Calculated properties

- amorphous InGaZnO_x (In/Ga/Zn molar ratio 2/1/2), In atom (bonded to 5 O; 2.97 Å from the defect) at an O vacancy holding one H (charge +1; as H on metal; the missing O was bonded to 1 In, 1 Ga and 1 Zn; nearest metals Ga at 1.9 Å, Zn at 2.2 Å, Zn at 2.7 Å, In at 3.0 Å and Ga at 3.7 Å): LAK on r2SCAN geometries (remark: such values missed their lab check, which had only other elements; a learned potential made the glass) C_Q(¹¹⁵In) 191 MHz
- amorphous In-Ga-Zn oxide (In:Ga:Zn = 3:2:1), In atom (bonded to 5 O; to 6 O without the defect; 2.54 Å from the defect) at an O vacancy with one H 2.4 Å away (charge -1; as H on metal; the missing O was bonded to 1 In, 1 Ga and 2 Zn; the metals nearest to the vacant site are In at 1.7 Å, In at 1.9 Å, Ga at 2.5 Å, In at 2.5 Å and In at 3.4 Å): HSE06 on r2SCAN geometries (remark: such values missed their lab check, which had only other elements; a learned potential made the glass; it may ionize in a larger cell; metals trap two of the electrons, and in HSE06 such forms are almost never as stable as charge +1) C_Q(¹¹⁵In) 311 MHz